Calculated properties

DFT (PBEsol) predicts that roterbärite (CuPdBiSe$_3$) has an E$_{form}$ of -0.31 eV/atom.
PET-OMat-S (machine-learned potential) predicts that Mg5Pt3 (I4/mcm) has an E$_{form}$ of -0.72 eV/atom.